[r²SCAN with semicore states] amorphous Ga-Zn-O with Ga:Zn = 1:5, Zn atom (bonded to 4 O at 1.91 to 2.10 Å), defect-free, quenched sample 6 (remark: such values missed their lab check; a learned potential made the glass): electric quadrupole interaction constant C_Q(⁶⁷Zn) = 20.0 MHz